First-principles data

Ba₂Ca₂BiSbO (#107) / r2SCAN+rVV10 / occupation n_5p per Ba atom: 6.0 / barium 5p band centre (filled states only, valence band top at zero): -13.41 eV / occupation n_6s per Bi atom: 1.8 / bismuth 6s band centre (filled states only, valence band top at zero): -9.75 eV / occupation n_6p per Bi atom: 4.9 / bismuth 6p band centre (filled states only, valence band top at zero): -1.21 eV
CsZnSnBr₅ (#15) / r2SCAN+rVV10 / distance to the convex hull: 56 meV per atom / cohesive energy Ec: 2.85 eV atom⁻¹ / ρ_calc: 4.06 g/cm³ / formation enthalpy with spin-orbit coupling: -1.180 eV atom⁻¹
CrTa₂O₆ (#14) / r2SCAN+U / second-order elastic constant C46: -22.4 GPa
La₂CoSi₂ (#12) / DFT-r2SCAN / net magnetic moment μ: 0.00 μ_B/atom
Rb₂KInF₆ (#225) / DFT-r2SCAN / bulk/shear modulus ratio: 2.74 / compressional wave velocity: 3.86 km/s / transverse acoustic velocity: 1.91 km/s / average sound velocity: 2.15 km/s / Debye temperature: 239 K / minimum lattice contribution to the thermal conductivity: 0.60 W/mK
Na₃LiZn₂H₈ (#164) / DFT-r2SCAN / effective mass of electrons: 0.57 m₀
Ac₃AuO₆ (#10) / DFT-r2SCAN / bulk/shear modulus ratio: 2.35 / compressional wave velocity: 4.34 km/s / transverse acoustic velocity: 2.26 km/s / average sound velocity: 2.53 km/s / Debye temperature: 293 K / minimum lattice contribution to the thermal conductivity: 0.75 W/mK
radtkeite Hg₃S₂ICl / r2SCAN+rVV10 / Bader partial charge averaged over Hg sites: 0.62 e / Bader partial charge averaged over S sites: -0.39 e / Bader partial charge averaged over I sites: -0.44 e / Bader partial charge averaged over Cl sites: -0.63 e
BiMn2O6 (P-31m) / DFT-HSE06 / highest Mn on-site moment magnitude within atom-centered spheres: 2.58 μB
Ag₅ZnGa₆ (#12) / DFT-r2SCAN / Bader partial charge averaged over Ag sites: -0.18 e / Bader partial charge averaged over Zn sites: 0.17 e / Bader partial charge averaged over Ga sites: 0.12 e
Mo2P3 (P-6m2) / DFT-r2SCAN / λ_dip (reflectance): 530 nm / reflectivity at the dip: 41 %
Zn3(BO3)2 (C2/c) / DFT-r2SCAN / distance to the convex hull: 28 meV per atom / cohesive energy Ec: 5.15 eV atom⁻¹ / ρ_calc: 4.25 g/cm³
NaLi2BO3 (P21/c) / DFT-r2SCAN / mh at 9° to [001]: 9.5 m₀ / hole effective mass along the b axis: 16 m₀ / effective mass of holes at 9° to the bc-plane normal: 23 m₀
Y₂ZnIn₃ (#25) / DFT-r2SCAN / real part of the dielectric function at 633 nm: 4.8 / absorptive part ε2 of the complex permittivity for 633 nm light: 24
SbP₃Se₉ (#9) / r2SCAN + SOC / valence-band spin splitting: 31 meV / CB spin splitting: 64 meV
CsAgH₂I₄ (#23) / r2SCAN+rVV10 / distance to the convex hull: 46 meV per atom / cohesive energy Ec: 2.30 eV atom⁻¹ / ρ_calc: 4.40 g/cm³ / formation enthalpy with spin-orbit coupling: -0.487 eV atom⁻¹